Calculated properties

Mg diffusion along the Σ9 (114)[1-10] symmetric tilt grain boundary in bcc Mo
functional: PBEsol
remark: the same calculation in r2SCAN missed its lab check; may depend on the cell's width
magnesium interstitial or interstitialcy migration barrier in the [1-10] direction: 1.54 eV